DFT results

hydroxylated wurtzite ZnO(0001) (5.6 bridging OH/nm²), surface Zn atom (bonded to 5 O; 1.2 Å below the adsorbate-free surface's top heavy atom; one of 2 alike) beside intact adsorbed iPrOH, adsorbed at a surface density of 0.92 × 10¹⁴ per cm² by r2SCAN ΔSCF on r2SCAN+rVV10 geometries (remark: the slab has an unscreened polarization field; the slab's own field lowers the top's lines by roughly 0.2 eV against the substrate's; its calibration, in a metal, may not carry over; at best metastable, as a reacted form is lower; a bond of the surface opens) => core-level Zn 2p3/2 binding energy (from the vacuum level of the adsorbate-free surface, calibrated to one measured line) 1024.08 eV
the reaction WOCl4* → WOCl3* + Cl* on Si-terminated tetragonal WSi2(112) precovered with 6.4 Cl per nm², 1.24 nm² cell by harmonic transition-state theory on optB88-vdW//rev-vdW-DF2 (remark: the same calculation in rev-vdW-DF2 missed its lab check on clean surfaces' barriers; the surface itself rearranges; the layer has a lower arrangement that the search missed; may include a further rebuilding of the surface; only an estimate, as no saddle converged; may be too fast, as any rise to the separated fragments isn't counted) => log10 of the forward rate constant in s⁻¹ (200 °C) 5.4, log10 of the forward rate constant in s⁻¹ (300 °C) 6.7, log10 of the forward rate constant in s⁻¹ (400 °C) 7.7
Si₂H₆* → SiH₃SiH₂* + H* over Si-terminated NbSi₂(101̄2) in the presence of 3.9 N(CH₃)₂ per nm², slab cell with a surface area of 1.53 nm² by rev-vdW-DF2 (remark: this method missed its lab check on clean surfaces' barriers; the surface itself rearranges; the layer rearranges into a higher form than its reference, and a lower one may exist; an adsorbed state may be short-lived) => reverse activation barrier from the separately adsorbed products 1.00 eV
reaction SiF₄* → SiF₃* + F* on Si-terminated Mo₃Si(110) precovered with 14.8 F per nm², slab cell with a surface area of 1.35 nm² by rev-vdW-DF2 (remark: this method missed its lab check on clean surfaces' barriers; the layer has a lower arrangement that the search missed; the barrier may be too high, as the path starts above the reactants' lowest state; the surface itself rearranges; counts from the reactant's rearranged layer; the top may be too high, as its layer is in a higher form than the reactant's; may include a further rebuilding of the surface) => energy of the transition state relative to the gas-phase reactant 2.37 eV, energy of the transition state less that on the clean surface, both relative to the gas 1.94 eV